Simulation summary

unimolecular decomposition of AsOF(g) to AsO(g) and F(g) | B2GP-PLYP-D3(BJ)//ωB97X-D3(BJ) (remark: not checked against measurements) | ΔE_diss(0 K): 4.77 eV
gas-phase dissociation SnH3(NHtBu) → SnH2(NHtBu) + H | ωB97M-V//ωB97X-D3(BJ) (remark: not checked against measurements) | ΔE_diss(0 K): 3.05 eV
unimolecular decomposition of ZnHF(g) to ZnH(g) and F(g) | CCSD(T)//ωB97X-D3(BJ) (remark: not checked against measurements) | ΔE_diss(0 K): 5.59 eV
gas-phase dissociation Mo(NtBu)Br → MoBr + NtBu | r2SCAN-D4//ωB97X-D3(BJ) (remark: not checked against measurements) | ΔE_diss(0 K): 4.52 eV
unimolecular decomposition of SnHF₂(g) to SnHF(g) and F(g) | CCSD(T)//ωB97X-D3(BJ) (remark: not checked against measurements) | ΔE_diss(0 K): 3.48 eV
gas-phase dissociation SbCl2(NHMe) → SbCl(NHMe) + Cl | B2GP-PLYP-D3(BJ)//ωB97X-D3(BJ) (remark: not checked against measurements) | ΔE_diss(0 K): 3.47 eV
gas-phase dissociation MoCl3(PMe3) → MoCl3 + PMe3 | r2SCAN-D4//ωB97X-D3(BJ) (remark: not checked against measurements; a ground state's spin is unsure) | ΔE_diss(0 K): 1.52 eV
removal of OH from gaseous Sb(OH)₃ to leave Sb(OH)₂ | PBE0-D3(BJ)//ωB97X-D3(BJ) (remark: not checked against measurements) | ΔE_diss(0 K): 3.71 eV
removal of C₂H₄ from gaseous Mo(C₂H₄)(CO) to leave Mo(CO) | ωB97M-V//ωB97X-D3(BJ) (remark: not checked against measurements; a ground state's spin is unsure) | ΔE_diss(0 K): 1.52 eV
the gas-phase dissociation Au(NH3) → Au + NH3 | PBE0-D3(BJ)//ωB97X-D3(BJ) (remark: not checked against measurements) | ΔE_diss(0 K): 0.54 eV
the gas-phase dissociation TiF2(OH)2 → TiF2(OH) + OH | B2GP-PLYP-D3(BJ)//ωB97X-D3(BJ) (remark: not checked against measurements) | ΔE_diss(0 K): 4.56 eV
the gas-phase dissociation TiEtCl2 → TiEtCl + Cl | ωB97M-V//ωB97X-D3(BJ) (remark: not checked against measurements) | ΔE_diss(0 K): 4.77 eV